Calculated properties

1. amorphous InGaZnO4 (cooled at 3 K/ps), In atom (bonded to 6 O; 3.98 Å from the defect) at an O vacancy (charge +2; the missing O was bonded to 1 In, 2 Ga and 1 Zn; nearest metals In at 2.2 Å, Zn at 2.4 Å, Ga at 2.5 Å, Ga at 2.8 Å and In at 3.1 Å): DFT (r2SCAN) (remark: such values missed their lab check, which had only other elements; a learned potential made the glass) quadrupole coupling C_Q of ¹¹⁵In -88 MHz, field-gradient asymmetry η 0.62